[r²SCAN+rVV10] Cs2PoI6 (Fm-3m): energy of formation = -1.01 eV per atom
[r²SCAN+rVV10] tetragonal ZnFe4Ta2Ge (P4/mmm): energy of formation = -0.06 eV per atom
[r²SCAN+D4] monoclinic NbTe4Br (C2/c): energy of formation = -0.45 eV per atom
[DFT-HSE06] orthorhombic ZrB2O4F2 (Amm2): energy of formation = -3.02 eV per atom
[DFT-r2SCAN] Heusler Zn2AuAg: energy of formation = -0.15 eV per atom
[r²SCAN+rVV10] Li5InS2 (P4/nmm): energy of formation = -1.16 eV per atom
[r²SCAN+rVV10] rhombohedral La2TeI (R-3m): energy of formation = -1.50 eV per atom
[r²SCAN+rVV10] rhombohedral BiTl3Hg (R3m): energy of formation = -0.01 eV per atom
[r²SCAN+rVV10] TaNbS (P4/nmm): energy of formation = -0.79 eV per atom
[DFT-r2SCAN] monoclinic Nb16Ac2Ba5O40 (Pm): energy of formation = -3.01 eV per atom
[r²SCAN+rVV10] triclinic AuLiCs3I5 (P1): energy of formation = -1.32 eV per atom
[rev-vdW-DF2] trigonal Ga2PHSe (P-3m1): energy of formation = -0.31 eV per atom